Compound	Symmetry	Case	Theory	Remark	Result	experiment
AlIn$_{2}$P$_{2}$As	Cm, No. 8	1 GPa	SevenNet-0+D3(BJ) (machine-learned potential)	without LO-TO splitting	highest Γ-point phonon frequency 397 cm^-1	-
Mg$_{4}$Sr	I4/m, No. 87	-	HSE12	-	N(E) within ~0.2 eV of E$_{F}$ 0.394 states/eV per atom	-
VGe$_{2}$	I4/mmm, No. 139	-	HSEsol	-	mean atomic volume 13.9 Å^3/atom	-
ordered ZnTe$_{0.25}$Se$_{0.75}$	P$\bar{4}$3m, No. 215	-	DFT-PBEsol	-	mean atomic volume 23.7 Å^3/atom	-
elpasolite Cs2NaYF6	Fm-3m	-	evGW0@r²SCAN	-	calculated band-gap energy 11.07 eV	-
Be4SeTe3	P-4m2	at 6 GPa	GFN1-xTB (tight binding)	without LO-TO splitting	highest Γ-point phonon frequency 720 cm^-1	-
WTe$_{3}$Se$_{8}$	R$\bar{3}$m, No. 166	1 GPa	r²SCAN+rVV10	-	lowest optical phonon frequency at Γ (imaginary shown as negative) 50.13 cm^-1	-
ordered Mg$_{0.4}$Cd$_{0.6}$Se	I$\bar{4}$m2, No. 119	+0.5% (001) biaxial strain	PBEsol+D3	-	mean atomic volume 27.0 Å^3/atom	-
1T-ZrS$_{2}$	-	-	PET-OMAD-S+D3(BJ) (machine-learned potential)	-	mean κ$_{lat}$ (T = 300 K) 12.53 W m⁻¹ K⁻¹; basal-plane (⊥ c) lattice thermal conductivity at T = 300 K 16.40 W m⁻¹ K⁻¹; κ$_{ph}$ ∥ c at 300 K 4.791 W m⁻¹ K⁻¹; average lattice thermal conductivity of the isotopically pure crystal at 300 K 12.85 W m⁻¹ K⁻¹	thermal conductivity = 2.22 W/(m K)
MoZrS$_{4}$	Cm, No. 8	-	GFN1-xTB (tight binding)	doubtful: it relaxed to a cell whose proportions differ from the given one's by over 8%	calculated lowest direct band-gap energy E$_{dir}$ 0.237 eV	-
Zr6Ta3IrRh2	Cmmm	-	DFT-r2SCAN	-	N(E) within ~0.4 eV of E$_{F}$ 0.831 states/eV per atom; max. Γ phonon freq. (computed cell) 213.2 cm^-1; mixing energy relative to Zr$_{2}$TaRh and Zr$_{2}$TaIr in the P4/mmm structure -4.834 meV per atom	-
Al2Te5	Cmc21	+2% biaxial strain in the (001) plane	HSE06+D3	-	calculated lowest direct band-gap energy E$_{dir}$ 1.747 eV; strain energy per atom 3.725 meV per atom; mean in-plane normal stress in the tension-positive convention 0.899 GPa	-